DFT results

We ran LDA on Co1 Fe4 Ir1 Si2 (space group P-4m2, tetragonal) and found that its density of states within about 0.2 eV of the Fermi level is 0.531 states/eV per atom, its spin polarisation near the Fermi level is -18.00 %, its largest spin moment on one atom is 2.565 μB and its orbital moment of the most magnetic element is 0.042 μB. When Fe5 Nb4 Zr1 (space group P4/mmm, tetragonal) (at 6 GPa) is calculated with N12, the density of states within about 0.2 eV of the Fermi level is 0.923 states/eV per atom, the spin polarisation near the Fermi level is 65.12 % and the largest spin moment on one atom is 1.080 μB.